Calculated properties

crystal; symmetry; theory; result
monoclinic dibarium trisilicate; No. 4; r2SCAN; "mean Bader basin volume (Ba) 25.6 Å³; mean Bader basin volume (Si) 2.8 Å³; mean Bader basin volume (O) 17.9 Å³"
Sr2Pt3InSi4; P-4m2; r2SCAN; "mean Bader basin volume (Sr) 17.1 Å³; mean Bader basin volume (Pt) 25.6 Å³; mean Bader basin volume (In) 19.1 Å³; mean Bader basin volume (Si) 15.4 Å³"
PdBiSb; P4/nmm; r2SCAN+rVV10; "mean Bader basin volume (Pd) 20.2 Å³; mean Bader basin volume (Bi) 28.0 Å³; mean Bader basin volume (Sb) 26.0 Å³"
tetragonal Al₂PdTi; No. 123; r2SCAN; "mean Bader basin volume (Ti) 11.1 Å³; mean Bader basin volume (Pd) 23.9 Å³; mean Bader basin volume (Al) 12.8 Å³"